potassium metagallate (Pna21) / r²SCAN+rVV10 / CBM effective mass 0.39 m_e
NiPTe (P3m1) / rVV10 / volume per atom 19.4 Å^3/atom
Li2MgZnAs2 (P-4m2), 1 + 1 superlattice / DD-RSH-CAM / calculated energy band gap 1.84 eV
GeBi2Te4 (R-3m), -1.5% uniaxial strain along [0001] / rVV10 / E_strain 0.812 meV/atom / uniaxial tensile stress (negative in compression) -0.515 GPa
TaRhAl (Imma) / DFT-r2SCAN / calculated energy band gap 0.00 eV
W2NbC2Si (Amm2) / optPBE-vdW (remark: doubtful: it includes the strain energy of another functional's geometry) / formation energy from the elements -0.08 eV/atom
Ag2GaAlO4 (Pmma) / r²SCAN+D3(BJ)-ATM / formation energy from the elements -1.81 eV/atom
Zn2Cd3SSe4 (Imm2), +1.5% biaxial strain in the (001) plane, other dimensions held / DFT-r2SCAN (remark: without LO-TO splitting) / highest phonon wavenumber at q = 0 (without LO–TO splitting) 272 cm^-1
Ca2CdI2Br4 (C2/m) / DFT (LDA) / bulk modulus B0 18 GPa
V3Cu2 (I4/mmm), at 9 GPa / DFT-PBEsol / volume per atom 11.8 Å^3/atom
Ca4AsSe2Cl (I4/mmm) / vdW-DF / formation energy from the elements -2.08 eV/atom
molybdenum dinitride (Fd-3m) / DFT-PBEsol / calculated energy band gap 0.21 eV
MgZnO2 (R3m), at 2 GPa / DFT-r2SCAN / volume per atom 11.7 Å^3/atom
SrZn4 (I4/mmm) / DFT-r2SCAN / ρ0λ along c 12.37 10⁻¹⁶ Ω m²
HfSiGe2O8 (Pmmm) / evGW0@r²SCAN / calculated energy band gap 3.97 eV
CaY2Pt3 (P4/mmm) / DFT-PBEsol / lowest zone-center optical phonon frequency (negative if imaginary) 50.82 cm^-1 / ρph(300 K) in the ab plane 8.290 μΩ·cm / phonon-limited resistivity along the c axis at room temperature 8.703 μΩ·cm / EPC constant λ 0.245 / average distance an electron travels between collisions at room temperature 13.37 nm
SrCd2Bi2 (P-3m1) / BEEF-vdW / lowest zone-center optical phonon frequency (negative if imaginary) 32.68 cm^-1
SrAgZn (P4/nmm) / DFT-r2SCAN / ρ0λ along c 36.87 10⁻¹⁶ Ω m²
Mg2BN2Cl (C2/c) / MACE-MPA-0 (machine-learned potential) / formation energy from the elements -1.28 eV/atom
Te2SeSO8 (Cm), +1% biaxial strain in the (010) plane / DFT-r2SCAN / volume per atom 15.7 Å^3/atom
Mn4Co3Ni (P4/mmm) / MEAM (force field) / volume per atom 11.4 Å^3/atom
IrSiGe (Pmn21) / PET-OMat-S (machine-learned potential) / bulk modulus B0 150 GPa
BaMgCdGe2 (F222) / PBEsol+D3 / mean density of states in a window of roughly ±0.4 eV centred on EF 0.362 states/eV per atom
In5N2PAs2 (R3m) / rVV10 / mean density of states in a window of roughly ±0.2 eV centred on EF 0.088 states/eV per atom
Ir6Zn3Al2Ga (Immm) / DFT-HSE06 / volume per atom 13.5 Å^3/atom
anatase hafnium oxide (I41/amd), +2% uniaxial strain along [001] / DFT-PBEsol / E_strain 2.262 meV/atom / uniaxial tensile stress (negative in compression) 2.802 GPa
TiPd2 (I4/mmm), -2% uniaxial strain along [001] / DFT-HSE06 / volume per atom 15.1 Å^3/atom
HfAgIn (P63/mmc) / DFT-PBEsol / bulk modulus B0 115 GPa
Li3MgSc4Pt4 (P-1) / DFT (LDA) (remark: doubtful: it includes the strain energy of another functional's geometry) / formation energy from the elements -0.85 eV/atom
MgHgS2 (Pmn21) / MN15-L (remark: doubtful) / directionally averaged hole effective mass (harmonic mean) 0.668 m_e
Hf2ZrS3Te3 (P3m1) / r²SCAN+rVV10 / formation energy from the elements -1.41 eV/atom
CaGe2O5 (P-1), +1% biaxial strain in the (100) plane / DFT-PBEsol / lowest zone-center optical phonon frequency (negative if imaginary) 98.53 cm^-1